Computed values

ScTaP2 (P63/mmc) by r²SCAN -> net magnetic moment μ 0.0 μB/atom